Calculated properties

Compound  Space group  Functional  Result
NiCo2Ge2  Pmma  r2SCAN  Vzz at the Ni nucleus 2.09 ×10²¹ V/m²; quadrupole asymmetry parameter for nickel 0.61; absolute value of the nuclear quadrupole coupling constant of nickel 8.18 MHz; highest NQR transition frequency for Ni 4.34 MHz
Ta2Ni3Zn  P63/mmc  r2SCAN  Vzz at the Ta nucleus -4.79 ×10²¹ V/m²; quadrupole asymmetry parameter for tantalum 0.00; absolute value of the nuclear quadrupole coupling constant of tantalum 367 MHz; highest NQR transition frequency for Ta 78.6 MHz; Vzz at the Ni nucleus 0.92 ×10²¹ V/m²; quadrupole asymmetry parameter for nickel 0.79
C12H8CdN8S2  P-1  r²SCAN+rVV10  Vzz at the Cd nucleus 11.0 ×10²¹ V/m²; quadrupole asymmetry parameter for cadmium 0.42; Vzz at the S nucleus 20.5 ×10²¹ V/m²; quadrupole asymmetry parameter for sulfur 0.20; absolute value of the nuclear quadrupole coupling constant of sulfur 34.4 MHz; highest NQR transition frequency for S 17.3 MHz
MnH2CPO6  C2/m  r²SCAN+U  Vzz at the Mn nucleus 3.35 ×10²¹ V/m²; quadrupole asymmetry parameter for manganese 0.22; absolute value of the nuclear quadrupole coupling constant of manganese 26.8 MHz; highest NQR transition frequency for Mn 7.95 MHz; Vzz at the H nucleus 2.95 ×10²¹ V/m²; quadrupole asymmetry parameter for hydrogen 0.10
La4IrTe2S  P2/m  r²SCAN+rVV10  Vzz at the S nucleus 0.46 ×10²¹ V/m²; quadrupole asymmetry parameter for sulfur 0.60; absolute value of the nuclear quadrupole coupling constant of sulfur 0.779 MHz; highest NQR transition frequency for S 0.413 MHz
InPb2GeS5  Cmc21  r2SCAN  Vzz at the In nucleus -5.19 ×10²¹ V/m²; quadrupole asymmetry parameter for indium 0.99; absolute value of the nuclear quadrupole coupling constant of indium 97.0 MHz; highest NQR transition frequency for In 14.8 MHz; Vzz at the Ge nucleus -7.01 ×10²¹ V/m²; quadrupole asymmetry parameter for germanium 0.24
GdZnAl  P63/mmc  r2SCAN  Vzz at the Gd nucleus -6.29 ×10²¹ V/m²; quadrupole asymmetry parameter for gadolinium 0.00; absolute value of the nuclear quadrupole coupling constant of gadolinium 193 MHz; highest NQR transition frequency for Gd 96.6 MHz; Vzz at the Zn nucleus 6.05 ×10²¹ V/m²; quadrupole asymmetry parameter for zinc 0.00
CoCs2Cl4  Pnma  r²SCAN+U+rVV10  Vzz at the Co nucleus 1.25 ×10²¹ V/m²; quadrupole asymmetry parameter for cobalt 0.77; absolute value of the nuclear quadrupole coupling constant of cobalt 12.7 MHz; highest NQR transition frequency for Co 2.55 MHz
Sn2GaBa  P21/m  r2SCAN  Vzz at the Ba nucleus 3.01 ×10²¹ V/m²; quadrupole asymmetry parameter for barium 0.61; absolute value of the nuclear quadrupole coupling constant of barium 17.2 MHz; highest NQR transition frequency for Ba 9.11 MHz; Vzz at the Ga nucleus 4.05 ×10²¹ V/m²; quadrupole asymmetry parameter for gallium 0.05
NbHfCAs  P-6m2  r2SCAN  Vzz at the Hf nucleus 1.21 ×10²¹ V/m²; quadrupole asymmetry parameter for hafnium 0.00; absolute value of the nuclear quadrupole coupling constant of hafnium 98.8 MHz; highest NQR transition frequency for Hf 21.2 MHz; Vzz at the Nb nucleus -1.75 ×10²¹ V/m²; quadrupole asymmetry parameter for niobium 0.00
Bi4SnCa3  Pmn21  r²SCAN+rVV10  Vzz at the Sn nucleus -11.3 ×10²¹ V/m²; quadrupole asymmetry parameter for tin 0.46
AlTi2B6  P6/mmm  r2SCAN  Vzz at the Ti nucleus 1.87 ×10²¹ V/m²; quadrupole asymmetry parameter for titanium 0.00; absolute value of the nuclear quadrupole coupling constant of titanium 11.2 MHz; highest NQR transition frequency for Ti 2.40 MHz; Vzz at the Al nucleus 0.69 ×10²¹ V/m²; quadrupole asymmetry parameter for aluminum 0.00
PdNa2SiP2  Ibam  r2SCAN  Vzz at the P nucleus 3.98 ×10²¹ V/m²; quadrupole asymmetry parameter for phosphorus 0.49
SrGeO3  P212121  r2SCAN  Vzz at the Sr nucleus 5.44 ×10²¹ V/m²; quadrupole asymmetry parameter for strontium 0.62; absolute value of the nuclear quadrupole coupling constant of strontium 40.1 MHz; highest NQR transition frequency for Sr 6.48 MHz; Vzz at the Ge nucleus -13.2 ×10²¹ V/m²; quadrupole asymmetry parameter for germanium 0.87
IrScF6  R-3  r2SCAN  Vzz at the Sc nucleus -0.73 ×10²¹ V/m²; quadrupole asymmetry parameter for scandium 0.00; absolute value of the nuclear quadrupole coupling constant of scandium 3.90 MHz; highest NQR transition frequency for Sc 0.836 MHz; Vzz at the F nucleus 15.3 ×10²¹ V/m²; quadrupole asymmetry parameter for fluorine 0.13
PaBiY2O8  P2/m  r2SCAN  Vzz at the Y nucleus 4.99 ×10²¹ V/m²; quadrupole asymmetry parameter for yttrium 0.35; Vzz at the Bi nucleus 49.4 ×10²¹ V/m²; quadrupole asymmetry parameter for bismuth 0.87; absolute value of the nuclear quadrupole coupling constant of bismuth 504 MHz; highest NQR transition frequency for Bi 78.7 MHz
Ho2Fe2Si2C  C2/m  r2SCAN  Vzz at the Fe nucleus -2.78 ×10²¹ V/m²; quadrupole asymmetry parameter for iron 0.57; Vzz at the Si nucleus 3.75 ×10²¹ V/m²; quadrupole asymmetry parameter for silicon 0.71; Vzz at the C nucleus -2.85 ×10²¹ V/m²; quadrupole asymmetry parameter for carbon 0.46
Ca4P2Te  I-42d  r²SCAN+rVV10  Vzz at the Te nucleus 6.92 ×10²¹ V/m²; quadrupole asymmetry parameter for tellurium 0.00
Pd8Fe2Sc  C2/m  r2SCAN  Vzz at the Sc nucleus -0.64 ×10²¹ V/m²; quadrupole asymmetry parameter for scandium 0.71; absolute value of the nuclear quadrupole coupling constant of scandium 3.43 MHz; highest NQR transition frequency for Sc 0.696 MHz; Vzz at the Fe nucleus 1.71 ×10²¹ V/m²; quadrupole asymmetry parameter for iron 0.43
Zn7NiCa2  P-4m2  r2SCAN  Vzz at the Ca nucleus 0.67 ×10²¹ V/m²; quadrupole asymmetry parameter for calcium 0.00; absolute value of the nuclear quadrupole coupling constant of calcium 0.657 MHz; highest NQR transition frequency for Ca 0.141 MHz; Vzz at the Ni nucleus -1.18 ×10²¹ V/m²; quadrupole asymmetry parameter for nickel 0.00
Zr2PI2  P-3m1  r²SCAN+rVV10  Vzz at the Zr nucleus 1.11 ×10²¹ V/m²; quadrupole asymmetry parameter for zirconium 0.00; absolute value of the nuclear quadrupole coupling constant of zirconium 4.72 MHz; highest NQR transition frequency for Zr 1.42 MHz; Vzz at the P nucleus 0.43 ×10²¹ V/m²; quadrupole asymmetry parameter for phosphorus 0.00
Mo6TlO17  P-3m1  r²SCAN+U  Vzz at the Tl nucleus -8.82 ×10²¹ V/m²; quadrupole asymmetry parameter for thallium 0.01
Cd(CH4N2S)2(SCN)2·2H2O  P-1  r²SCAN+rVV10  Vzz at the Cd nucleus 5.97 ×10²¹ V/m²; quadrupole asymmetry parameter for cadmium 0.98; Vzz at the O nucleus -13.6 ×10²¹ V/m²; quadrupole asymmetry parameter for oxygen 0.85; absolute value of the nuclear quadrupole coupling constant of oxygen 8.39 MHz; highest NQR transition frequency for O 2.28 MHz
C8H6Br2Cu2N4  P21/c  r²SCAN+rVV10  Vzz at the Cu nucleus 3.93 ×10²¹ V/m²; quadrupole asymmetry parameter for copper 0.82; absolute value of the nuclear quadrupole coupling constant of copper 20.9 MHz; highest NQR transition frequency for Cu 11.5 MHz; Vzz at the Br nucleus -12.0 ×10²¹ V/m²; quadrupole asymmetry parameter for bromine 0.30
AcSBr  P21/c  r²SCAN+rVV10  Vzz at the Ac nucleus -11.3 ×10²¹ V/m²; quadrupole asymmetry parameter for actinium 0.67; Vzz at the S nucleus -1.09 ×10²¹ V/m²; quadrupole asymmetry parameter for sulfur 0.32; absolute value of the nuclear quadrupole coupling constant of sulfur 1.83 MHz; highest NQR transition frequency for S 0.932 MHz
Au4CuCa2Si3  P-4m2  r2SCAN  Vzz at the Ca nucleus 0.44 ×10²¹ V/m²; quadrupole asymmetry parameter for calcium 0.42; absolute value of the nuclear quadrupole coupling constant of calcium 0.431 MHz; highest NQR transition frequency for Ca 0.091 MHz; Vzz at the Cu nucleus 3.00 ×10²¹ V/m²; quadrupole asymmetry parameter for copper 0.00
Na4SiSe4  Pnma  r²SCAN+rVV10  Vzz at the Si nucleus 0.47 ×10²¹ V/m²; quadrupole asymmetry parameter for silicon 0.72
Zn2PbF6  P-31m  r2SCAN  Vzz at the Pb nucleus -4.77 ×10²¹ V/m²; quadrupole asymmetry parameter for lead 0.00; Vzz at the Zn nucleus 0.79 ×10²¹ V/m²; quadrupole asymmetry parameter for zinc 0.00; absolute value of the nuclear quadrupole coupling constant of zinc 2.32 MHz; highest NQR transition frequency for Zn 0.695 MHz
WNa6O6  R-3  r2SCAN  Vzz at the Na nucleus -1.84 ×10²¹ V/m²; quadrupole asymmetry parameter for sodium 0.76; absolute value of the nuclear quadrupole coupling constant of sodium 4.64 MHz; highest NQR transition frequency for Na 2.53 MHz; Vzz at the W nucleus -0.75 ×10²¹ V/m²; quadrupole asymmetry parameter for tungsten 0.00
PaF5  I4/m  r²SCAN+rVV10  Vzz at the Pa nucleus 30.3 ×10²¹ V/m²; quadrupole asymmetry parameter for protactinium 0.00
ZnEuSb2  P4/nmm  r²SCAN+rVV10  Vzz at the Eu nucleus 2.04 ×10²¹ V/m²; quadrupole asymmetry parameter for europium 0.00; absolute value of the nuclear quadrupole coupling constant of europium 44.6 MHz; highest NQR transition frequency for Eu 13.4 MHz; Vzz at the Zn nucleus -1.51 ×10²¹ V/m²; quadrupole asymmetry parameter for zinc 0.00
LiBiP2O7  P21  r2SCAN  Vzz at the Li nucleus -0.113 ×10²¹ V/m²; quadrupole asymmetry parameter for lithium 0.75; absolute value of the nuclear quadrupole coupling constant of lithium 0.109 MHz; highest NQR transition frequency for Li 0.059 MHz; Vzz at the Bi nucleus -19.8 ×10²¹ V/m²; quadrupole asymmetry parameter for bismuth 0.51